1. S13 Ti7 in P321, trigonal: r2SCAN+rVV10 density 2.89 g/cm³, cohesive energy 5.20 eV/atom, states at Fermi level 0.301 per eV per atom
2. Ge3 Ru8 Si4 Ti1 in Pm-3m, cubic: revTPSS density 9.52 g/cm³, states at Fermi level 0.19 per eV per atom
3. B1 Cd15 Cu8 In7 S32 Zn1 in P1, triclinic: r2SCANh density 4.73 g/cm³, energy above competing phases 31 meV/atom
4. NaGe28MoTe6Se24 in P1: r²SCAN density 5.39 g/cm³, energy above competing phases 97 meV/atom, cohesive energy 3.32 eV/atom
5. CrTi2O6 in Pmma: r²SCAN density 4.46 g/cm³, energy above competing phases 25 meV/atom, cohesive energy 6.24 eV/atom, states at Fermi level 0.07 per eV per atom
6. Cr1 F12 Li1 Mg4 in P2_12_12, orthorhombic: r²SCAN density 3.29 g/cm³, energy above competing phases 12 meV/atom, cohesive energy 4.85 eV/atom
7. V7S12 in C2/m: r²SCAN density 3.03 g/cm³, energy above competing phases 38 meV/atom, cohesive energy 4.70 eV/atom, states at Fermi level 0.21 per eV per atom
8. Mg4CdTe5 in I-4: r²SCAN density 4.13 g/cm³, energy above competing phases 2 meV/atom, cohesive energy 2.89 eV/atom
9. Al2 As2 Te1 Zn1 in Cmc2_1, orthorhombic: r²SCAN density 4.45 g/cm³, energy above competing phases 42 meV/atom, cohesive energy 3.34 eV/atom
10. BaIr2Al9 in P6/mmm: r²SCAN density 5.45 g/cm³, energy above competing phases -33 meV/atom, cohesive energy 4.68 eV/atom, states at Fermi level 0.13 per eV per atom
11. CsGaSb4 in Pnma: r²SCAN density 5.25 g/cm³, energy above competing phases -41 meV/atom, cohesive energy 2.63 eV/atom
12. Cd1 O2 Rb2 in Pbcn, orthorhombic: r2SCAN+rVV10 density 5.06 g/cm³, energy above competing phases -20 meV/atom, cohesive energy 3.03 eV/atom
13. Ga1 In1 S2 Se1 in P-3m1, trigonal: r2SCAN+rVV10 density 4.62 g/cm³, energy above competing phases 18 meV/atom, cohesive energy 3.64 eV/atom
14. Ti2AgC in R-3m: r²SCAN density 6.33 g/cm³, cohesive energy 5.49 eV/atom, states at Fermi level 0.662 per eV per atom
15. In1 Zr1 in Cmcm, orthorhombic: r²SCAN density 7.55 g/cm³, cohesive energy 4.39 eV/atom, states at Fermi level 0.674 per eV per atom
16. Hf3 Li2 N4 in P6_3mc, hexagonal: r²SCAN density 10.46 g/cm³, energy above competing phases 65 meV/atom, cohesive energy 6.16 eV/atom, states at Fermi level 0.20 per eV per atom
17. Ca9 Cu1 Li1 Ni4 O32 Pb1 Si8 in P1, triclinic: r²SCAN density 3.78 g/cm³, energy above competing phases 50 meV/atom, cohesive energy 5.83 eV/atom
18. Cs1 N44 Nb2 Si22 Ti1 W8 in Pm, monoclinic: r²SCAN density 4.85 g/cm³, energy above competing phases 25 meV/atom, cohesive energy 6.21 eV/atom, states at Fermi level 0.07 per eV per atom
19. Li1 Nb8 O10 in Pmmm, orthorhombic: r²SCAN density 6.77 g/cm³, energy above competing phases 70 meV/atom, cohesive energy 6.61 eV/atom, states at Fermi level 0.28 per eV per atom
20. Ag12 Mo4 O17 in P-4, tetragonal: r2SCAN+U density 6.42 g/cm³, energy above competing phases 67 meV/atom
21. HfSnO3 in Pnma: r²SCAN density 7.60 g/cm³, cohesive energy 6.25 eV/atom
22. Ir1 Ti1 in P4/mmm, tetragonal: GGA-PBEsol density 13.65 g/cm³, energy above competing phases 17 meV/atom, states at Fermi level 1.04 per eV per atom
23. Gd3 La1 in P6_3/mmc, hexagonal: r2SCAN+rVV10 density 7.33 g/cm³, energy above competing phases 20 meV/atom, cohesive energy 4.26 eV/atom, states at Fermi level 0.66 per eV per atom
24. Ba3 Bi2 O1 in Cmcm, orthorhombic: r2SCAN+rVV10 density 6.67 g/cm³, energy above competing phases 58 meV/atom, cohesive energy 4.09 eV/atom, states at Fermi level 0.19 per eV per atom
25. ScHfN2 in P63/mmc: r²SCAN density 9.12 g/cm³, energy above competing phases 78 meV/atom, cohesive energy 7.03 eV/atom, states at Fermi level 0.33 per eV per atom
26. IrCu in P-3m1, no spin: r²SCAN density 16.20 g/cm³, cohesive energy 5.45 eV/atom, states at Fermi level 0.626 per eV per atom
27. LiZn7V7O24(SO4) in P1: GGA-PBEsol density 4.09 g/cm³, energy above competing phases 27 meV/atom
28. triclinic gadolinium pyrosilicate: r²SCAN density 5.91 g/cm³, energy above competing phases -24 meV/atom, cohesive energy 6.83 eV/atom; vs experiment: density = 5.99 g/cm³ (type B (triclinic), powder, X-ray density)
29. Pt2 Re1 in Immm, orthorhombic: r²SCAN density 21.49 g/cm³, energy above competing phases 50 meV/atom, cohesive energy 6.41 eV/atom, states at Fermi level 0.59 per eV per atom
30. Al1 H12 Pd3 Sr3 in R-3m, rhombohedral: r²SCAN density 4.82 g/cm³, energy above competing phases 118 meV/atom, cohesive energy 3.00 eV/atom, states at Fermi level 0.11 per eV per atom
31. Hf2 O6 Rb1 Y1 in P-31m, trigonal: r2SCAN+rVV10 density 5.50 g/cm³, energy above competing phases 170 meV/atom, cohesive energy 6.97 eV/atom
32. Nd1 Os1 Si3 in I4mm, tetragonal: r²SCAN density 7.78 g/cm³, energy above competing phases 17 meV/atom, states at Fermi level 0.34 per eV per atom